Computed values

## Fe1 Ru3 Zn12 [Amm2]
HSE06 results
remark: doubtful: it includes the strain energy of another functional's geometry
ΔH_mix relative to RuZn3 (I4/mmm) and FeZn3 (I4/mmm): -43.49 meV per atom